- orthorhombic AsNSrZn2 (Cmcm, no. 63): DFT (r2SCAN) ΔE(VB1–VB2) 0.14 eV
- monoclinic CaCd2IrO6 (P21/c, no. 14): DFT (r2SCAN) formation energy relative to the convex hull 17 meV/atom, atomisation energy per atom 4.33 eV atom⁻¹, density 7.30 g cm⁻³, DFT+SOC formation energy -1.497 eV atom⁻¹